First-principles data

optB88-vdW run on CaPt2Cd in Fm-3m (remark: doubtful: the cell is unstable against strain in DFT) finished: elastic constant C11 = 67.74 GPa, elastic constant C12 = 116.1 GPa, elastic constant C44 = 53.91 GPa
MACE-MPA-0 (machine-learned potential) run on AlBiO2Te in I4mm finished: elastic constant C11 = 108.2 GPa, elastic constant C12 = 75.17 GPa, elastic constant C13 = 23.94 GPa, elastic constant C33 = 40.72 GPa, elastic constant C44 = -12.51 GPa